| crystal | system | functional | remark | result |
|---|---|---|---|---|
| alpha-quartz silicon dioxide | Al_{Si}-Zr_{Si} pair, total magnetization (μB): 1 for q = 0, 0 for q = -1 | DFT (r2SCAN) | the pair isn't bound at some charges; such energies were too low in their lab check | vertical transition energy for radiative electron capture, initial charge state 0 4.45 eV; vertical optical transition energy for hole ionization at q = 0 2.16 eV |
| the reaction Ni(Me-amd)2* → Ni(Me-amd)* + Me-amd* on Ni/Si-terminated NiSi(111) precovered with 5.2 Cl per nm² | 1.54 nm² cell, Me-amd: N,N'-dimethylacetamidinate | rev-vdW-DF2 | the saddle has no imaginary mode on a rigid slab; the surface itself rearranges; the layer rearranges into a higher form than its reference, and a lower one may exist; the search may have missed a lower arrangement of the layer | d_TS(Ni-N), breaking bond 2.72 Å; net Bader charge on the adsorbate in the activated complex -1.43 e; ΔZPE‡ (forward) -0.01 eV |